Calculated properties

α-cristobalite SiO2(101) with 4.9 single silanols per nm², band of the Hf-N stretch of NH2 bonded to Hf (mixed with the rock of NH2 bonded to Hf; one mode per cell) at the reacting site after the step O-HfI3* + NH3 → O-HfI2(NH2)* + HI (earlier: HfI4 binds at O-H and loses I as HI), 1.6 nm² cell by r2SCAN+rVV10 (remark: the product may have lower forms) -> mean internuclear distance r of the bonds taking part in the stretch 2.043 Å, axial component of the bond's Cartesian interatomic force constant 16.6 eV/Å², portion of the band attributable to the stated motion 58 %
amorphous InGaZnO4 with 6.9 OH per nm², band of the antisymmetric C-H stretch of CH3 bonded to Al (2 modes per cell) at the reacting site after the step O-H* + O-AlMe2* → (O)2AlMe* + CH4 (earlier: AlMe3 monomer binds at O-H and loses Me as CH4), 1.2 nm² cell by DFT-PBEsol (remark: one small patch, and a learned potential made the glass; another conformer than in r2SCAN+rVV10; the product may have lower forms) -> mean internuclear distance r of the bonds taking part in the stretch 1.104 Å
Mo(110) with no preadsorbed species, band of the Si-C stretch of CH3 bonded to Si (one mode per cell) at the reacting site before the step F* + SiMe3* → SiMe3F (earlier: SiMe3F dissociates at its bond to F), 1.1 nm² cell by r2SCAN+rVV10 -> mean internuclear distance r of the bonds taking part in the stretch 1.894 Å, axial component of the bond's Cartesian interatomic force constant 12.1 eV/Å²
β-Si3N4(0001) with 6.0 NH2 and 6.0 NH per nm², band of the antisymmetric Hf-N stretch of N bonded to two C and Hf (mixed with the rock of CH3 bonded to N; one mode per cell) at the reacting site after the step N-H* + Hf(NMe2)4 → N-Hf(NMe2)3* + HNMe2, 1.5 nm² cell by rev-vdW-DF2 (remark: the product may have lower forms) -> mean internuclear distance r of the bonds taking part in the stretch 2.080 Å